Crystal; Space group; System; Functional; Result
Ta3CrMo2Co3Pt3; P-1, triclinic; -; PET-OMat-S (machine-learned potential); volume per atom 14.5 Å3/atom
ScGaAlN3; P3m1, trigonal; -; PET-OMat-S (machine-learned potential); "shear modulus (VRH average) 124.9 GPa; E_VRH 313.4 GPa; C11 432.7 GPa; C12 127.0 GPa; C13 83.51 GPa; C33 465.9 GPa"
Cs3VO4; Imm2, orthorhombic; same cell size and shape as Tl3VO4; HSE; theoretical min. direct gap 5.557 eV
Li4IrCu; I422; -; BEEF-vdW; bulk resistivity × MFP, c direction 14.68 10⁻¹⁶ Ω m²